Calculated properties

1. hexagonal SnGe in P-6m2, No. 187, (0001) surface plane, d_slab = 14.4 Å, hydrogen termination: DFT (PBE) centre-to-centre vertical distance between the film's highest and lowest atoms other than hydrogen 11.43 Å, d_min (non-H atoms only) 2.510 Å
2. zinc-blende SiGe, (110) surface plane, d_slab = 7.9 Å, hydrogen termination: DFT (PBE) centre-to-centre vertical distance between the film's highest and lowest atoms other than hydrogen 5.869 Å, d_min (non-H atoms only) 2.404 Å
3. SnSi3 in Pmma, (100) surface, 4.0 Å film, hydrogen-capped: DFT (PBEsol) centre-to-centre vertical distance between the film's highest and lowest atoms other than hydrogen 2.184 Å, d_min (non-H atoms only) 2.342 Å
4. hexagonal tin (Sn) in P63/mmc, No. 194, (0001) surface plane, d_slab = 23.0 Å, hydrogen termination: DFT (PBE) centre-to-centre vertical distance between the film's highest and lowest atoms other than hydrogen 20.04 Å, d_min (non-H atoms only) 2.859 Å
5. SiGe3 in P3m1, (11-20) surface, 6.0 Å film, hydrogen-capped: DFT (PBE) centre-to-centre vertical distance between the film's highest and lowest atoms other than hydrogen 3.979 Å, d_min (non-H atoms only) 2.413 Å
6. orthorhombic SiSn in Ama2, No. 40, (100) surface plane, d_slab = 4.2 Å, hydrogen termination: DFT (PBEsol) centre-to-centre vertical distance between the film's highest and lowest atoms other than hydrogen 2.321 Å, d_min (non-H atoms only) 2.351 Å
7. SnSiGe2 in P3m1, (11-20) surface, 6.2 Å film, hydrogen-capped: DFT (PBE) centre-to-centre vertical distance between the film's highest and lowest atoms other than hydrogen 4.329 Å, d_min (non-H atoms only) 2.428 Å
8. Ge in P43212, (001) surface, 3.6 Å film, hydrogen-capped: DFT (PBE) centre-to-centre vertical distance between the film's highest and lowest atoms other than hydrogen 3.986 Å, d_min (non-H atoms only) 2.474 Å
9. orthorhombic Si3Ge in Imm2, No. 44, (010) surface plane, d_slab = 12.9 Å, hydrogen termination: DFT (PBE) centre-to-centre vertical distance between the film's highest and lowest atoms other than hydrogen 10.40 Å, d_min (non-H atoms only) 2.355 Å
10. rhombohedral Sn2GeSi in R3m, No. 160, (11-20) surface plane, d_slab = 4.3 Å, hydrogen termination: DFT (PBEsol) centre-to-centre vertical distance between the film's highest and lowest atoms other than hydrogen 2.098 Å, d_min (non-H atoms only) 2.388 Å
11. 2H-germanium carbide, (10-10) surface plane, d_slab = 14.1 Å, hydrogen termination: DFT (PBE) centre-to-centre vertical distance between the film's highest and lowest atoms other than hydrogen 12.15 Å, d_min (non-H atoms only) 1.978 Å
12. 2H-silicon carbide, (10-10) surface plane, d_slab = 10.7 Å, hydrogen termination: DFT (PBE) centre-to-centre vertical distance between the film's highest and lowest atoms other than hydrogen 8.899 Å, d_min (non-H atoms only) 1.884 Å